DFT results

[r2SCAN] FePS [P2_1/c], temperature: 300: κL along the highest-κ direction at room temperature (r2SCAN, BTE) = 67.20 W/m-K, average LTC at room temperature excluding isotope scattering, from r2SCAN Boltzmann transport calculations = 68.45 W/m-K, four-phonon scattering fraction for heat-carrying modes at room temperature from the Boltzmann transport equation with r2SCAN = 5 %, phonon mean-free-path at a normalised accumulated thermal conductivity of 0.5 at room temperature (Peierls–Boltzmann equation, r²SCAN) = 77.5 nm
[r2SCAN] Ce2SbON [P4_2/mmc], temperature: 300: κL along the highest-κ direction at room temperature (r2SCAN, BTE) = 10.30 W/m-K, smallest principal value of the lattice thermal conductivity tensor at room temperature calculated with the r²SCAN functional = 2.66 W/m-K, r2SCAN anisotropy ratio (max/min) of the lattice thermal conductivity κL at room temperature = 3.9, average LTC at room temperature excluding isotope scattering, from r2SCAN Boltzmann transport calculations = 7.80 W/m-K, mean relative spectral width of the phonon modes at room temperature from Boltzmann transport theory at the r²SCAN level = 1.5 %, proportion of κL due to wave-like phonon tunnelling at room temperature (Boltzmann equation, r2SCAN) = 2 %
[r2SCAN] NaTl2GaF6 [Fm-3m], temperature: 300: κL along the highest-κ direction at room temperature (r2SCAN, BTE) = 0.89 W/m-K, smallest principal value of the lattice thermal conductivity tensor at room temperature from the Boltzmann transport equation with r²SCAN = 0.89 W/m-K, ratio of κL in the most conductive direction to that in the least conductive at room temperature (Boltzmann transport, r²SCAN) = 1.00, average LTC at room temperature excluding isotope scattering, from r2SCAN Boltzmann transport calculations = 0.89 W/m-K, mean relative spectral width of the phonon modes at room temperature from Boltzmann transport theory at the r²SCAN level = 7.8 %, proportion of κL due to wave-like phonon tunnelling at room temperature (Boltzmann equation, r2SCAN) = 22 %
[r2SCAN] BeRh2O4 [Fd-3m], temperature: 300, grain: 20: κL along the highest-κ direction at room temperature (r2SCAN, BTE) = 33.97 W/m-K, average LTC at room temperature excluding isotope scattering, from r2SCAN Boltzmann transport calculations = 34.01 W/m-K, four-phonon scattering fraction for heat-carrying modes at room temperature from the Boltzmann transport equation with r2SCAN = 2 %, phonon mean-free-path at a normalised accumulated thermal conductivity of 0.5 at room temperature (Peierls–Boltzmann equation, r²SCAN) = 72.0 nm
[r2SCAN] K2ZnO2 [I4/mmm], temperature: 300: κL along the highest-κ direction at room temperature (r2SCAN, BTE) = 4.55 W/m-K, smallest principal value of the lattice thermal conductivity tensor at room temperature from the Boltzmann transport equation with r²SCAN = 3.08 W/m-K, ratio of κL in the most conductive direction to that in the least conductive at room temperature (Boltzmann transport, r²SCAN) = 1.48, average LTC at room temperature excluding isotope scattering, from r2SCAN Boltzmann transport calculations = 3.62 W/m-K, mean relative spectral width of the phonon modes at room temperature from Boltzmann transport theory at the r²SCAN level = 4.1 %, phonon mean-free-path at a normalised accumulated thermal conductivity of 0.5 at room temperature (Peierls–Boltzmann equation, r²SCAN) = 12.4 nm
[r2SCAN] Ce2N2S [P-3m1], temperature: 300: κL along the highest-κ direction at room temperature (r2SCAN, BTE) = 16.49 W/m-K, smallest principal value of the lattice thermal conductivity tensor at room temperature from the Boltzmann transport equation with r²SCAN = 10.46 W/m-K, ratio of κL in the most conductive direction to that in the least conductive at room temperature (Boltzmann transport, r²SCAN) = 1.58, average LTC at room temperature excluding isotope scattering, from r2SCAN Boltzmann transport calculations = 14.53 W/m-K, mean relative spectral width of the phonon modes at room temperature from Boltzmann transport theory at the r²SCAN level = 1.3 %, proportion of κL due to wave-like phonon tunnelling at room temperature (Boltzmann equation, r2SCAN) = 1 %
[r2SCAN] SrLaBr5 [P2_1/c], temperature: 300: κL along the highest-κ direction at room temperature (r2SCAN, BTE) = 0.62 W/m-K, average LTC at room temperature excluding isotope scattering, from r2SCAN Boltzmann transport calculations = 0.56 W/m-K, four-phonon scattering fraction for heat-carrying modes at room temperature from the Boltzmann transport equation with r2SCAN = 13 %, phonon mean-free-path at a normalised accumulated thermal conductivity of 0.5 at room temperature (Peierls–Boltzmann equation, r²SCAN) = 10.6 nm
[r2SCAN] BaPdF4 [I4/mcm], temperature: 300: κL along the highest-κ direction at room temperature (r2SCAN, BTE) = 3.23 W/m-K, smallest principal value of the lattice thermal conductivity tensor at room temperature calculated with the r²SCAN functional = 2.39 W/m-K, r2SCAN anisotropy ratio (max/min) of the lattice thermal conductivity κL at room temperature = 1.4, average LTC at room temperature excluding isotope scattering, from r2SCAN Boltzmann transport calculations = 2.68 W/m-K, mean relative phonon linewidth at room temperature (r2SCAN) = 4.3 %, proportion of κL due to wave-like phonon tunnelling at room temperature (Boltzmann equation, r2SCAN) = 9 %
[r2SCAN] Ba3SrB8S16 [P422], temperature: 300: κL along the highest-κ direction at room temperature (r2SCAN, BTE) = 17.00 W/m-K, average LTC at room temperature excluding isotope scattering, from r2SCAN Boltzmann transport calculations = 7.54 W/m-K, four-phonon scattering fraction for heat-carrying modes at room temperature from the Boltzmann transport equation with r2SCAN = 6 %, phonon mean-free-path at a normalised accumulated thermal conductivity of 0.5 at room temperature (Peierls–Boltzmann equation, r²SCAN) = 15.7 nm
[r2SCAN] LaThN2Cl [P3m1], temperature: 300: κL along the highest-κ direction at room temperature (r2SCAN, BTE) = 9.96 W/m-K, smallest principal value of the lattice thermal conductivity tensor at room temperature from the Boltzmann transport equation with r²SCAN = 1.78 W/m-K, ratio of κL in the most conductive direction to that in the least conductive at room temperature (Boltzmann transport, r²SCAN) = 5.61, average LTC at room temperature excluding isotope scattering, from r2SCAN Boltzmann transport calculations = 7.26 W/m-K, mean relative spectral width of the phonon modes at room temperature from Boltzmann transport theory at the r²SCAN level = 1.4 %, proportion of κL due to wave-like phonon tunnelling at room temperature (Boltzmann equation, r2SCAN) = 1 %
[r2SCAN] KReO4 [I4_1/a], temperature: 300: κL along the highest-κ direction at room temperature (r2SCAN, BTE) = 0.98 W/m-K, smallest principal value of the lattice thermal conductivity tensor at room temperature from the Boltzmann transport equation with r²SCAN = 0.93 W/m-K, ratio of κL in the most conductive direction to that in the least conductive at room temperature (Boltzmann transport, r²SCAN) = 1.05, average LTC at room temperature excluding isotope scattering, from r2SCAN Boltzmann transport calculations = 0.95 W/m-K, mean relative spectral width of the phonon modes at room temperature from Boltzmann transport theory at the r²SCAN level = 5.6 %, proportion of κL due to wave-like phonon tunnelling at room temperature (Boltzmann equation, r2SCAN) = 21 %
[r2SCAN] Cu2GaAlS4 [I-4], temperature: 300: κL along the highest-κ direction at room temperature (r2SCAN, BTE) = 8.36 W/m-K, average LTC at room temperature excluding isotope scattering, from r2SCAN Boltzmann transport calculations = 8.30 W/m-K, four-phonon scattering fraction for heat-carrying modes at room temperature from the Boltzmann transport equation with r2SCAN = 14 %, phonon mean-free-path at a normalised accumulated thermal conductivity of 0.5 at room temperature (Peierls–Boltzmann equation, r²SCAN) = 301.9 nm
[r2SCAN] AgTaO3 [R-3c], temperature: 300: κL along the highest-κ direction at room temperature (r2SCAN, BTE) = 5.33 W/m-K, smallest principal value of the lattice thermal conductivity tensor at room temperature from the Boltzmann transport equation with r²SCAN = 5.06 W/m-K, ratio of κL in the most conductive direction to that in the least conductive at room temperature (Boltzmann transport, r²SCAN) = 1.05, average LTC at room temperature excluding isotope scattering, from r2SCAN Boltzmann transport calculations = 5.15 W/m-K, mean relative phonon linewidth at room temperature (r2SCAN) = 4.1 %, proportion of κL due to wave-like phonon tunnelling at room temperature (Boltzmann equation, r2SCAN) = 14 %
[r2SCAN] BaSr3Cu8O16 [Cmmm], temperature: 300: κL along the highest-κ direction at room temperature (r2SCAN, BTE) = 26.17 W/m-K, average LTC at room temperature excluding isotope scattering, from r2SCAN Boltzmann transport calculations = 10.86 W/m-K, four-phonon scattering fraction for heat-carrying modes at room temperature from the Boltzmann transport equation with r2SCAN = 11 %, phonon mean-free-path at a normalised accumulated thermal conductivity of 0.5 at room temperature (Peierls–Boltzmann equation, r²SCAN) = 14.0 nm
[r2SCAN] Rb2ThO3 [C2/m], temperature: 300: κL along the highest-κ direction at room temperature (r2SCAN, BTE) = 1.83 W/m-K, smallest principal value of the lattice thermal conductivity tensor at room temperature from the Boltzmann transport equation with r²SCAN = 1.01 W/m-K, ratio of κL in the most conductive direction to that in the least conductive at room temperature (Boltzmann transport, r²SCAN) = 1.82, average LTC at room temperature excluding isotope scattering, from r2SCAN Boltzmann transport calculations = 1.41 W/m-K, mean relative phonon linewidth at room temperature (r2SCAN) = 3.8 %, r2SCAN coherence fraction κC/(κP + κC) at room temperature = 18 %
[r2SCAN] Cs3AgSi4 [Pmmn], temperature: 300: κL along the highest-κ direction at room temperature (r2SCAN, BTE) = 0.81 W/m-K, smallest principal value of the lattice thermal conductivity tensor at room temperature from the Boltzmann transport equation with r²SCAN = 0.36 W/m-K, ratio of κL in the most conductive direction to that in the least conductive at room temperature (Boltzmann transport, r²SCAN) = 2.27, average LTC at room temperature excluding isotope scattering, from r2SCAN Boltzmann transport calculations = 0.55 W/m-K, mean relative phonon linewidth at room temperature (r2SCAN) = 5.2 %, r2SCAN coherence fraction κC/(κP + κC) at room temperature = 15 %
[r2SCAN] GeSi5P4 [C2/m], temperature: 300: κL along the highest-κ direction at room temperature (r2SCAN, BTE) = 62.99 W/m-K, smallest principal value of the lattice thermal conductivity tensor at room temperature calculated with the r²SCAN functional = 6.35 W/m-K, r2SCAN anisotropy ratio (max/min) of the lattice thermal conductivity κL at room temperature = 9.9, average LTC at room temperature excluding isotope scattering, from r2SCAN Boltzmann transport calculations = 35.35 W/m-K, mean relative phonon linewidth at room temperature (r2SCAN) = 0.4 %, proportion of κL due to wave-like phonon tunnelling at room temperature (Boltzmann equation, r2SCAN) = 0.0 %
[r2SCAN] Na4LuO2F3 [R-3m], temperature: 300: κL along the highest-κ direction at room temperature (r2SCAN, BTE) = 9.76 W/m-K, smallest principal value of the lattice thermal conductivity tensor at room temperature calculated with the r²SCAN functional = 1.79 W/m-K, r2SCAN anisotropy ratio (max/min) of the lattice thermal conductivity κL at room temperature = 5.4, average LTC at room temperature excluding isotope scattering, from r2SCAN Boltzmann transport calculations = 7.10 W/m-K, mean relative spectral width of the phonon modes at room temperature from Boltzmann transport theory at the r²SCAN level = 2.5 %, phonon mean-free-path at a normalised accumulated thermal conductivity of 0.5 at room temperature (Peierls–Boltzmann equation, r²SCAN) = 13.2 nm
[r2SCAN+rVV10] K2Sn2O3 [I213], temperature: 300: κL along the highest-κ direction at room temperature (r2SCAN, BTE) = 1.56 W/m-K, average LTC at room temperature excluding isotope scattering, from r2SCAN Boltzmann transport calculations = 1.56 W/m-K, mode-averaged phonon linewidth normalized by frequency at room temperature in r2SCAN with van der Waals corrections = 3.9 %, proportion of κ_lat due to interband phonon tunnelling at room temperature (r2SCAN with vdW interactions) = 15 %, four-phonon scattering fraction for heat-carrying modes at room temperature from the Boltzmann transport equation with r2SCAN = 10 %, phonon mean-free-path at a normalised accumulated thermal conductivity of 0.5 at room temperature (Peierls–Boltzmann equation, r²SCAN) = 27.3 nm
[r2SCAN] half-Heusler ZrRuTe, temperature: 300: κL along the highest-κ direction at room temperature (r2SCAN, BTE) = 18.36 W/m-K, smallest principal value of the lattice thermal conductivity tensor at room temperature from the Boltzmann transport equation with r²SCAN = 18.36 W/m-K, ratio of κL in the most conductive direction to that in the least conductive at room temperature (Boltzmann transport, r²SCAN) = 1.00, average LTC at room temperature excluding isotope scattering, from r2SCAN Boltzmann transport calculations = 20.15 W/m-K, mean relative spectral width of the phonon modes at room temperature from Boltzmann transport theory at the r²SCAN level = 0.3 %, proportion of κL due to wave-like phonon tunnelling at room temperature (Boltzmann equation, r2SCAN) = 1 %
[r2SCAN+rVV10] RaI2 [Fm-3m], temperature: 300: κL along the highest-κ direction at room temperature (r2SCAN, BTE) = 1.27 W/m-K, smallest principal value of the lattice thermal conductivity tensor at room temperature from the Boltzmann transport equation with r²SCAN = 1.27 W/m-K, ratio of κL in the most conductive direction to that in the least conductive at room temperature (Boltzmann transport, r²SCAN) = 1.00, average LTC at room temperature excluding isotope scattering, from r2SCAN Boltzmann transport calculations = 1.27 W/m-K, mean relative spectral width of the phonon modes at room temperature from Boltzmann transport theory at the r²SCAN level = 3.6 %, proportion of κL due to wave-like phonon tunnelling at room temperature (Boltzmann equation, r2SCAN) = 6 %
[r2SCAN] Na2Ta4O11 [R-3c], temperature: 300: κL along the highest-κ direction at room temperature (r2SCAN, BTE) = 2.58 W/m-K, average LTC at room temperature excluding isotope scattering, from r2SCAN Boltzmann transport calculations = 1.90 W/m-K, four-phonon scattering fraction for heat-carrying modes at room temperature from the Boltzmann transport equation with r2SCAN = 27 %, phonon mean-free-path at a normalised accumulated thermal conductivity of 0.5 at room temperature (Peierls–Boltzmann equation, r²SCAN) = 6.4 nm
[r2SCAN] marcasite FeS2 [Pnnm], temperature: 300, grain: 50: κL along the highest-κ direction at room temperature (r2SCAN, BTE) = 75.00 W/m-K, smallest principal value of the lattice thermal conductivity tensor at room temperature from the Boltzmann transport equation with r²SCAN = 48.60 W/m-K, ratio of κL in the most conductive direction to that in the least conductive at room temperature (Boltzmann transport, r²SCAN) = 1.54, average LTC at room temperature excluding isotope scattering, from r2SCAN Boltzmann transport calculations = 64.07 W/m-K, mean relative spectral width of the phonon modes at room temperature from Boltzmann transport theory at the r²SCAN level = 0.2 %, proportion of κL due to wave-like phonon tunnelling at room temperature (Boltzmann equation, r2SCAN) = 0.0 %
[r2SCAN] ScAlO3 [R3m], temperature: 300: κL along the highest-κ direction at room temperature (r2SCAN, BTE) = 22.68 W/m-K, smallest principal value of the lattice thermal conductivity tensor at room temperature from the Boltzmann transport equation with r²SCAN = 18.32 W/m-K, ratio of κL in the most conductive direction to that in the least conductive at room temperature (Boltzmann transport, r²SCAN) = 1.24, average LTC at room temperature excluding isotope scattering, from r2SCAN Boltzmann transport calculations = 21.24 W/m-K, mean relative spectral width of the phonon modes at room temperature from Boltzmann transport theory at the r²SCAN level = 1.5 %, proportion of κL due to wave-like phonon tunnelling at room temperature (Boltzmann equation, r2SCAN) = 1 %